Simulation summary

compound	symmetry	case	method	VBM depth below vacuum [eV]
LaYSc2O6	Cm	(010) surface, 6.9 Å film	HSE	5.36
ordered GaAs$_{0.75}$Sb$_{0.25}$(0 1 0) surface	Cm	t$_{film}$ = 10.2 Å	vdW-DF-cx	4.88
PtPdTe$_2$(11-20) surface	R3m	t$_{film}$ = 4.0 Å	GGA-PBE	5.20
B2NP	R3m	(11-20) surface, 7.3 Å film	HSE	5.52
GaIn$_5$Se$_6$	-	2D form	HSE	6.25
ordered Ge$_{0.5}$Si$_{0.5}$O$_2$(1 0 0) surface	Cmmm	t$_{film}$ = 12.3 Å	PBE+D3	7.93
SnHfO$_4$(0 1 0) surface	P2$_1$/c	t$_{film}$ = 4.8 Å	GGA-PBEsol	7.79
ordered Mg$_{0.5}$Zn$_{0.5}$O(11-20) surface	R-3m	t$_{film}$ = 6.1 Å	GGA-PBE	4.95
GaInSbAs(11-20) surface	R3m	t$_{film}$ = 4.3 Å	LDA	5.15
tetradymite-type Sb$_2$SeTe$_2$	R-3m	2D form, 2 ML	rVV10	5.05
GaIn$_2$As$_2$Sb(11-20) surface	P3m1	t$_{film}$ = 8.6 Å	r2SCAN+D4	4.96
BiSbSe$_2$Te	R3m	2D form, 3 ML	PBE+D3(BJ)	5.23
SnPbSSe(11-20) surface	R3m	t$_{film}$ = 12.6 Å	WC	4.59
Al5P2As3	R3m	(11-20) surface, 6.0 Å film	GGA-PBE	5.42
ordered Zr$_{0.5}$Ti$_{0.5}$O$_2$(0 0 1) surface	P2/c	t$_{film}$ = 10.2 Å	GGA-PBEsol	6.15
CuScS$_2$(11-20) surface	P3m1	t$_{film}$ = 5.6 Å	GGA-PBE	4.91